DFT results

Crystal & Symmetry & Case & Theory & Remark & Result \\
\hline
elementary step *SiH → *H + *Si on Mo(321) & - & - & harmonic transition-state theory on rev-vdW-DF2 & this method missed its lab check on barriers & 200 °C forward rate constant, log10(k/s⁻¹) 12.9; 300 °C forward rate constant, log10(k/s⁻¹) 12.9; 400 °C forward rate constant, log10(k/s⁻¹) 12.9; log₁₀(k_−1/s⁻¹), reverse step, per site with θ = 1 for each reacting adsorbate, T = 300 °C 7.1 \\
SiCl$_2$CH$_2$CHCH$_2$* → CH$_2$CHCH$_2$* + SiCl$_2$* step on the Si-terminated IrSi(011) surface, indexed with b < a < c & - & - & optB88-vdW//rev-vdW-DF2 & the same calculation in rev-vdW-DF2 missed its lab check & activation barrier relative to the adsorbed reactant 0.71 eV \\
acetic acid adsorbed on amorphous SiO2 with 2.1 OSiMe3 and 2.1 OH per nm² & - & coverage 0.69 per nm², reacted: C3H7O2 (with CH3 from the surface, on Si) & RPBE-D3//r²SCAN+rVV10 & not checked against measurements; one small patch, and a learned potential made the glass; the surface is metastable, as it has a lower form; other products may be lower & adsorption energy of the reacted state relative to the gas-phase molecule (negative if exothermic) -0.87 eV \\
amorphous Si3N4 with 4.3 NH2 and 4.3 NH per nm² & - & etch step (*N)SiF3 + HF(g) + H2O(g) → *NH + H2O(g) + SiF4(g) (HF breaking the last Si-N back bond, with H2O as the proton's relay; once the site has reacted with 2 HF; the site also has a dative bond to *NH2), at the Si that starts bonded to F at 1.61, F at 1.61, F at 1.63, N at 1.72 and N at 2.15 Å, whose 1.72 Å bond breaks, 1.16 nm² cell & r²SCAN+rVV10 & not checked against measurements; one patch of a glass that a learned potential made; one site of one small amorphous model; the surface is metastable, as it has a lower form & total adsorption energy of the two co-adsorbed reactants (negative for exothermic adsorption) -1.17 eV \\
HfO$_2$ in the orthorhombic Pbcn structure with 6.25% Ce substitution on the cation sublattice & - & ε$_{xx}$ = ε$_{yy}$ = +3% referred to the polar phase's (111) plane, this phase's own lowest-energy orientation, one SQS realization, Hf$_{30}$Ce$_2$O$_{64}$ & r²SCAN+rVV10 & - & mean net Bader charge of Ce 2.44 e; mean net Bader charge of Hf 2.74 e; mean net Bader charge of O -1.36 e \\
a-InGaZnO$_4$ (low density, 5.53 g/cc) & - & O atom (bonded to 2 In and 1 Zn; 3.09 Å from the defect) at an O vacancy (charge +2; the missing O was bonded to 3 In and 1 Zn; nearest metals In at 2.2 Å, In at 2.4 Å, In at 2.8 Å, In at 3.3 Å and Zn at 3.5 Å) & r2SCAN & such values missed their lab check; a learned potential made the glass; includes a lasting rearrangement of the glass & ¹⁷O QCC (C_Q) 5.52 MHz; quadrupolar asymmetry parameter η$_Q$ 0.67 \\
amorphous indium gallium zinc oxide with an atomic ratio of In:Ga:Zn = 1:3:2 & - & Ga atom (bonded to 5 O; 2.57 Å from the defect) at interstitial H (charge -1; as H on metal; nearest metals Zn at 1.9 Å, In at 1.9 Å, Ga at 2.6 Å, In at 2.8 Å and Zn at 2.8 Å) & HSE06 on r²SCAN geometries & such values missed their lab check; a learned potential made the glass; usually not the lowest form at this charge; includes a lasting rearrangement of the glass & nuclear quadrupole coupling constant C_Q of ⁷¹Ga -14.3 MHz \\
gas-phase dissociation HfCp(NMe2)2 → Hf(NMe2)2 + Cp & - & - & B2GP-PLYP-D3(BJ)//ωB97X-D3(BJ) & not checked against measurements & bond dissociation energy D_0 4.32 eV \\
amorphous HfO$_2$ with 6.7 OH groups/nm² & - & C atom (bonded to H and 2 C; one of 3 alike) of intact adsorbed pyridine, adsorbate coverage of 0.84 per nm² & PBEsol ΔSCF on r²SCAN+rVV10 geometries & its lab check passed, but had no case like this; one small patch, and a learned potential made the glass & C 1s core-level binding energy (CLBE, from the surface's pre-adsorption vacuum level, aligned to one measured peak) 289.96 eV \\
first intermediate in the aqueous oxidation of the Si-Si bond of SiH2(OH)-Si(SiH3)2GeH3 (a cluster model of SiGe) by H2O2 & - & 3 further explicit waters, etchant at 1 mol/L, multistep oxidation; at this point: adduct & B3LYP-D4/C-PCM & - & length of the Si–Si bond to the leaving group 2.374 Å \\
diamond cubic Si & Fd-3m & Au on Si's site next to interstitial H, charge 0, spin 1, about Cs symmetry, nucleus: Si with 1 H at 1.69 Å, 3 Si at 2.33 to 2.35 Å and 1 Au at 2.55 Å, 2.55 Å from the atom with the most spin & HSE06 & the ground state is unsure; the isotropic part lacks core polarization & ²⁹Si isotropic hf coupling (A$_{xx}$ + A$_{yy}$ + A$_{zz}$)/3 -2.89 MHz; ²⁹Si dipolar hyperfine coupling T (A∥ = a$_{iso}$ + 2T) -6.18 MHz \\
gas-phase reaction MoOF4 → MoOF3 + F & - & - & a collision-limit estimate on r²SCAN-D4//PBE0-D3(BJ) & not checked against measurements & log10 k$_∞$ (s⁻¹), upper bound, 200 °C -32.3; log10 k$_∞$ (s⁻¹), upper bound, 300 °C -23.4; log10 k$_∞$ (s⁻¹), upper bound, 400 °C -17.2 \\
monoclinic zirconium dioxide & - & (V$_\text{O}$–V$_\text{O}$) defect complex, charge -1, spin 1/2, on the O site with 4 Zr at a mean 2.21 Å and the O site with 4 Zr at a mean 2.21 Å, about Ci symmetry, nucleus: O with 3 Zr at 2.05 to 2.13 Å, 3.66 Å from the atom with the most spin, mean of 2 alike & HSE06 & - & ¹⁷O hyperfine coupling (A$_{xx}$ + A$_{yy}$ + A$_{zz}$)/3 -3.40 MHz; ¹⁷O anisotropic hfi parameter (A∥ − a)/2 -1.52 MHz; ¹⁷O C$_Q$ 0.59 MHz; electric field gradient asymmetry parameter 0.85; spin-up minus spin-down electron count in the atom's Voronoi cell 0.028 electrons; N$_p$↑ − N$_p$↓ in the atom's PAW sphere 0.006 electrons \\
F on O's site in amorphous Ga-Zn oxide (Ga:Zn = 1:5) & - & at an O site originally bonded to Ga at 1.82 Å, Zn at 1.94 Å, Zn at 2.07 Å, Zn at 2.11 Å & HSE06 & a learned potential made the glass; not checked against measurements; one site in one model; the ion has left its site, so it's more like an interstitial near a neutral vacancy & trap depth E$_c$ − E$_t$ (-/+) -0.55 eV \\
reaction Ni(PF$_3$)$_4$(g) + 2 SiH$_2$Cl$_2$(g) → NiSi$_2$(s) + 4 PF$_3$(g) + 4 HCl(g), per Ni(PF$_3$)$_4$ consumed & - & - & optB88-vdW//rev-vdW-DF2 & this method missed its lab check, putting depositions too far uphill & ΔE$_{elec}$ of reaction 4.07 eV; Gibbs free energy of reaction at 200 °C and 1 bar partial pressure of each gas 0.40 eV; Gibbs free energy of reaction at 300 °C and 1 bar partial pressure of each gas -0.30 eV; Gibbs free energy of reaction at 400 °C and 1 bar partial pressure of each gas -0.98 eV \\
the reaction CH2C(CH)CCH* → CH2C(C)CCH* + H* on Ru/Si-terminated CsCl-type RuSi(110) & - & - & r²SCAN+rVV10//rev-vdW-DF2 & not checked against measurements & ΔE$_r$ (each adsorbed species calculated separately) 0.69 eV \\
one Al atom on free-standing monolayer 1T-PtSe2 with two Se vacancies, one in each face and as close as they can be & - & - & rev-vdW-DF2 on r²SCAN+rVV10 geometries & not checked against measurements; leaving the opening costs more & penetration barrier through the sheet from the landing site 0.77 eV \\
oxygen vacancy in an O-rich Ru(0001)/a-SiO$_2$/Ru(0001) stack (1.1 additional O per nm²) & - & 2-fold Si-coordinated site in a-SiO$_2$, 3.8 Å from the electrode's outermost plane at interface 2, 10.5×10¹³ cm⁻² & LAK & one site in one model & Bader electron transfer from the defect to the electrode 0.00 \\
near-interface O vacancy in HfO$_2$/Si(001) & - & d = 0.3 Å into a-HfO$_2$ from interface #1, Si(001) (upper face)/HfO$_2$, site CN = 1 (Hf) + 2 (Si) & TASK & one site in one model; one charge is only metastable; a lower structure may be missing; the same calculation in HSE06 missed its lab check & energy of the +2/+1 charge transition level above the valence-band maximum of silicon -0.20 eV \\
bulk GaAs (F-43m) in which 3.7% of the gallium sites are occupied by silicon (impurity density 8.1×10²⁰ cm⁻³) & - & neutral dopants in a periodic supercell, undoped r2SCAN lattice parameters, without SOC & HSE06 on r²SCAN geometries & not checked against measurements & undoped-host L-valley offset E$_L$ − E$_c$ 0.405 eV; Δ(E$_L$ − E$_c$) of the L conduction valley on doping 0.033 eV \\
A-lanthana & - & (H$_\text{i}$–V$_\text{O}$) defect complex, charge -2, spin 3/2, on the O site with 4 La at a mean 2.39 Å, about C3v symmetry, nucleus: O with 4 La at 2.33 to 2.43 Å, 4.65 Å from the atom with the most spin, mean of 6 alike & PBEsol on HSE06 geometries & the ground state is unsure & ¹⁷O hyperfine coupling (A$_{xx}$ + A$_{yy}$ + A$_{zz}$)/3 -0.34 MHz; ¹⁷O anisotropic hfi parameter (A∥ − a)/2 -0.46 MHz; ¹⁷O C$_Q$ 0.57 MHz; spin-up minus spin-down electron count in the atom's Voronoi cell 0.039 electrons \\
third transition state in the aqueous cleavage of the Si-N bond of Si(NHSiH3)2F-NHSiH3 (a cluster model of silicon nitride) by HF2⁻ with NH4⁺ & - & 3 further explicit waters, etchant at 1 mol/L, its parts already together, associative path; at this point: Si-N breaks & B3LYP-D4/C-PCM & - & Si–N distance to the leaving group 2.662 Å; magnitude of the imaginary vibrational frequency 58 1/cm \\
crystalline silicon (Fd-3m) with 9.2×10²⁰ cm⁻³ of tellurium impurities occupying 1.85% of the lattice sites & - & neutral dopants in a periodic supercell, undoped r2SCAN lattice parameters, without SOC & LAK on r²SCAN geometries & the same calculation in HSE06 missed its lab check & Fermi level position with respect to the valence band edge (E$_F$ − E$_v$) 1.389 eV \\
reaction CH$_2$C(O)CHC(CH$_2$)O* + O* → CH$_2$C(O)CHC(CH)O* + OH* on the Ru(0001) surface & - & - & RPBE//rev-vdW-DF2 & - & E$_a$ relative to separately adsorbed reactants 1.99 eV \\
rutile tin dioxide & P4$_2$/mnm, No. 136 & O$_\text{i}$, charge +1, spin 1/2, about C1 symmetry, nucleus: O with 3 Sn at 2.05 to 2.11 Å, 2.63 Å from the atom with the most spin & r²SCAN on HSE06 geometries & - & ¹⁷O C$_Q$ 6.52 MHz; spin-up minus spin-down electron count in the atom's Voronoi cell 0.019 electrons \\
ZrSiO$_4$ with an amorphous structure & - & one He atom, lowest-energy interstitial site of one cell, centre 2.71 Å from the nearest pristine host atom, shortest contact with the host He···O 2.72 Å, static configuration & r²SCAN+rVV10 & a learned potential made the glass & net atomic charge on He (Bader) -0.02 e; maximum displacement magnitude among the glass matrix atoms 0.02 Å; energy cost of deforming the glass 0.00 eV \\
zinc-blende Ge$_{0.5}$Si$_{0.5}$ & F$\bar{4}$3m, No. 216 & Ca$_\text{Si}$ & r2SCAN & - & Bader charge on Ca for defect charge state q = +1 1.34 e; Bader charge on Ca for defect charge state q = 0 1.30 e; Bader charge on Ca for defect charge state q = -1 1.33 e; Bader charge on Ca for defect charge state q = -2 1.33 e \\
gas-phase proton-transfer reaction TiCl$_4$ + H$_2$O$_2$ → Ti(OOH)Cl$_3$ + HCl & - & - & ωB97X-D3(BJ) & - & r(Ti–Cl) of the reacting bond in the first reactant 2.16 Å; Mayer bond order (MBO) of the reactive Ti–Cl bond in the first reactant 1.20; net charge on the Ti atom in reactant 1 by Hirshfeld partitioning 0.42 e; length of the hydrogen–oxygen bond that reacts in the second reactant 0.97 Å; second-reactant Mayer bond order for the H–O bond that undergoes reaction 0.98 \\
gaseous LaMeCl2 & - & name: dichloro(methyl)lanthanum & CCSD(T)//ωB97X-D3(BJ) & not checked against measurements & vertical ionization energy 8.97 eV; ionization energy (adiabatic) 8.12 eV; E(neutral) − E(anion) with both at the neutral equilibrium geometry 1.15 eV; EA_ad 1.23 eV; VDE (anion) 1.32 eV \\
Sb_N defect in a freestanding h-BN monolayer & - & - & HSE06 & such sites, shapes and spins missed their lab check & total magnetic moment (spin only) in charge state +1 1 μB; separation between the Sb atom and its closest neighbour, B, for q = +1 2.24 Å; Sb Bader charge, charge state +1 0.28 e; total magnetic moment (spin only) in charge state 0 0.0 μB; separation between the Sb atom and its closest neighbour, B, for q = 0 2.21 Å; Sb Bader charge, charge state 0 0.18 e \\
amorphous In-Ga-Zn oxide (In:Ga:Zn = 5:1:3) & - & In atom (bonded to 5 O at 2.10 to 2.17 Å), defect-free, quenched sample 4 & r2SCAN & such values missed their lab check, which had only other elements; a learned potential made the glass & QCC C_Q for In-115 232 MHz; quadrupolar asymmetry parameter η$_Q$ 0.26 \\
Si–O bond cleavage in Si(OSiH$_3$)$_2$(OH)-OSiH$_3$ (SiO$_2$ cluster model) by HF with H$_3$PO$_4$ in aqueous solution & - & reactants plus 3 explicit H2O, preformed etchant complex conc. 1 M, associative mechanism & LC-ωPBE-D3(BJ)/SMD//B3LYP-D4 & this method missed its lab check; in ωB97M-V/SMD it lies below a neighboring minimum, so is no barrier from that side & Gibbs free energy change from the isolated reactants to the second transition state (hydrogen transfer) at 25 °C 42.0 kJ mol⁻¹ \\